DFT results

C on P's site next to Cd on In's site in zinc-blende InP (F-43m) (charge -1, spin 1/2, about C3v symmetry, nucleus: In with 4 P at 2.55 to 2.57 Å, 6.57 Å from the atom with the most spin, mean of 3 alike) was studied in DD-PBE0 on HSE06 geometries (remark: the isotropic part lacks core polarization), where its isotropic ¹¹⁵In hyperfine coupling a equals 7.67 MHz and its axial ¹¹⁵In hyperfine coupling b (A∥ = a + 2b) equals 3.81 MHz. Substitutional ruthenium on the indium site (RuIn) in bixbyite In2O3 (charge +1, spin 1, on the In site with 6 O at a mean 2.18 Å, about Ci symmetry, nucleus: In with 6 O at 2.12 to 2.22 Å, 3.83 Å from the atom with the most spin, mean of 2 alike) was studied in r²SCAN on HSE06 geometries (remark: the isotropic part lacks core polarization), where its isotropic ¹¹⁵In hyperfine coupling a equals 3.72 MHz and its axial ¹¹⁵In hyperfine coupling b (A∥ = a + 2b) equals 0.44 MHz.